Computed values

crystal, space group, system, functional, result
Lu2AsBi, "R-3m, #166", "+2.4% biaxial strain in (0001), no Poisson relaxation", r²SCAN+SOC, density of states within about 0.2 eV of the Fermi energy 0.142 states/eV per atom; strain energy Es 14.83 meV per atom; average in-plane stress (σxx + σyy)/2 (tensile > 0) 3.645 GPa
TiAg4GeS6, "P1, #1", -, PBEsol, S-wave velocity of the polycrystalline material 1.615 km s⁻¹; elastic-constant Debye temperature TD 195.8 K